Simulation summary

According to DFT (r2SCAN), C on Si's site next to interstitial O in diamond cubic Si in Fd-3m (charge 0, Cs symmetry, local vibrational mode: the 4th highest of 5) has a harmonic frequency of 614 cm⁻¹, a harmonic vibrational frequency with ¹⁸O substituted for ¹⁶O at the defect O atom of 613 cm⁻¹ and an ω_harm (¹²C → ¹³C at the defect's C) of 605 cm⁻¹. According to rev-vdW-DF2, the band of the rock of CH3 bonded to N (the highest in wavenumber of 4 such; 2 modes per cell) at the reacting site after the step N-H* + HfCp(NMe2)3 → N-Hf(C5H5)(NMe2)2* + HNMe2 on β-Si₃N₄(0001) with surface densities of 6.0 nm⁻² for NH₂ and 6.0 nm⁻² for NH (slab model with a cell area of 1.5 nm²) (remark: such values missed their lab check in r2SCAN+rVV10; the product may have lower forms) has an intensity-weighted mean harmonic frequency of 1226 cm⁻¹. According to RPBE at r2SCAN's lattice, the sulfur–boron complex (S_O–B_Si) in alpha-quartz silicon(IV) oxide in P3₂21 (charge 0, C1 symmetry, local vibrational mode: the 3rd highest of 4, in a phonon gap) (remark: its lab check passed, but had no case like this) has a harmonic frequency of 906 cm⁻¹. At the HSE06 at r2SCAN's lattice level, hafnium-site silicon in monoclinic hafnium(IV) oxide in P2₁/c (charge -1, C1 symmetry, local vibrational mode: the 2nd highest of 2, mainly a stretch of O-Si) (remark: its lab check passed, but had no case like this; may lie within the host's longitudinal optical band) shows a harmonic frequency of 853 cm⁻¹.